First-principles data

Hf2ZrC2N [P-3m1], neutral zirconium-on-hafnium antisite defect, pure-element reservoirs, 24-atom supercell; MACE-MPA-0 (machine-learned potential); energy of formation 0.28 eV
CaPt7Sb2P2 [I4/mmm], neutral vacant phosphorus site, calculated in a cell of 24 atoms; r2SCAN; average outward relaxation of the first-neighbor shell around the defect -0.047 Å; largest atomic shift in the host crystal 0.137 Å
Nb-Pd-In-Ga compound Nb2Pd4InGa [Pmmm]; HSE06; average DOS within approximately ±0.4 eV of the Fermi level 0.518 states/eV per atom
Sb2S3, neutral antimony-on-sulfur antisite defect (2-fold site) in a sheet, calculated in a cell of 30 atoms; HSE03 (remark: doubtful); VBM depth below vacuum 5.45 eV
tantalum germanide TaGe [P2_13], silicon incorporated on the germanium sublattice, 1 in every 16 substituted; HSE12s; average DOS within approximately ±0.4 eV of the Fermi level 0.271 states/eV per atom
(010)-oriented WMoGe2Si2 surface [Amm2], film thickness 9.2 Å; HISS; calculated band-gap energy 0.00 eV
Ir5CuAl4 [P4/mmm]; PBEsol (remark: without LO-TO splitting); highest optical phonon frequency at Γ 451 cm⁻¹
Mg3BN3 [P4/mmm], lead incorporated on the boron sublattice, 1 in every 8 substituted; AM05 (remark: doubtful: it includes the strain energy of another functional's geometry); substitution energy 6.65 eV
scandium hafnium nitride Sc2Hf2N3 [C2/m]; PBEsol (remark: without LO-TO splitting); highest optical phonon frequency at Γ 558 cm⁻¹
(001)-oriented La5P4S surface [I4/mmm], film thickness 14.9 Å; HSE06; work function Φ 3.16 eV
(010)-oriented Ba2HfOS3 surface [Immm], film thickness 7.5 Å; TM (remark: doubtful: it includes the strain energy of another functional's geometry); specific surface energy 0.84 J m⁻²
tantalum tin sulfide TaSnS4 [C2/m], two-dimensional structure, thickness of 2 layers; r2SCAN+D3(BJ); average DOS within approximately ±0.2 eV of the Fermi level 0.395 states/eV per atom
Cd2OSe [Cmc2_1]; MACE-MPA-0 (machine-learned potential); formation enthalpy -0.83 eV/atom
Co2Sn13 [P-1], Pb substituting for Sn (site 1 of 7), 1 in 26; HSEsol; average DOS within approximately ±0.4 eV of the Fermi level 0.317 states/eV per atom
(010)-oriented Cd2Zn3Se2Te3 surface [Cm], film thickness 8.6 Å; PBEsol; specific surface energy 0.32 J m⁻²
VCoAs, (110) film, about 8 Å thick (on the ordered crystal's own axes); PBEsol; calculated band-gap energy 0.18 eV